## melt-quenched amorphous InGaZnO4 (quench rate 3 K/ps), O atom (neighbours Ga at 1.81 Å (which has 4 O), Zn at 1.97 Å (4 O), Zn at 2.04 Å (5 O)), non-defective cell, melt-quench realization 6, spectrum broadened by 1 eV, photon energies calibrated using the experimental ZnO peak
LAK with a full core hole on r2SCAN geometries results
remark: not checked against measurements; a learned potential made the glass
O K-edge XAS peak cross-section (1st of 2 peaks): 0.97 Mb
O K-edge XANES peak height (absolute cross section, 2nd of 2 peaks): 0.61 Mb

## amorphous mixed oxide of indium, gallium and zinc in the atomic proportions 10:1:1, O atom (neighbours In at 2.06 Å (which has 5 O), In at 2.09 Å (6 O), In at 2.09 Å (6 O); 2.95 Å from the defect) at an O vacancy (charge 0; the missing O was bonded to 4 In; nearest metals In at 1.7 Å, In at 2.0 Å, In at 2.5 Å, In at 2.9 Å and Zn at 3.7 Å), broadening of 1 eV, energy axis shifted so the ZnO peak matches experiment
LAK with a full core hole on r2SCAN geometries results
remark: not checked against measurements; a learned potential made the glass
O K-edge XAS peak cross-section (1st of 3 peaks): 0.88 Mb
O K-edge XANES peak height (absolute cross section, 2nd of 3 peaks): 0.81 Mb
O K-edge XANES intensity at the top of peak 3 of 3 (as a cross section): 0.45 Mb

## amorphous In-Zn-O with In:Zn = 2:1, O atom (neighbours In at 2.07 Å (which has 5 O), In at 2.13 Å (5 O), In at 2.15 Å (6 O)), non-defective cell, melt-quench realization 3, spectrum broadened by 1 eV, photon energies calibrated using the experimental ZnO peak
r2SCAN with a full core hole results
remark: not checked against measurements; a learned potential made the glass
O K-edge XAS peak cross-section (1st of 3 peaks): 1.21 Mb
O K-edge XANES peak height (absolute cross section, 2nd of 3 peaks): 0.86 Mb
O K-edge XANES intensity at the top of peak 3 of 3 (as a cross section): 0.49 Mb

## amorphous mixed oxide of indium, gallium and zinc in the atomic proportions 1:4:1, O atom (neighbours Ga at 1.94 Å (which has 4 O), Ga at 1.95 Å (4 O), Ga at 2.06 Å (5 O), Zn at 2.31 Å (5 O)), non-defective cell, melt-quench realization 1, spectrum broadened by 1 eV, photon energies calibrated using the experimental ZnO peak
LAK with a full core hole on r2SCAN geometries results
remark: not checked against measurements; a learned potential made the glass
cross-section at the top of the only O K-edge NEXAFS peak: 1.48 Mb

## amorphous mixed oxide of indium, gallium and zinc in the atomic proportions 3:2:1, mean spectrum of 8 random O atoms, non-defective cell, melt-quench realization 3, spectrum broadened by 1 eV, photon energies calibrated using the experimental ZnO peak
r2SCAN with a full core hole results
remark: not checked against measurements; a learned potential made the glass
cross-section at the top of the only O K-edge NEXAFS peak: 0.94 Mb